DFT results

| crystal | symmetry | system | method | remark | surface energy [J/m²] |
|---|---|---|---|---|---|
| TaRh | Pmma | (001) surface, 4.8 Å film | DFT-HSE06 | doubtful: it includes the strain energy of another functional's geometry | 2.3 |
| BeZn4S5 | R3m | (11-20) surface, slab thickness = 7.4 Å | DFT-PBEsol | - | 0.5 |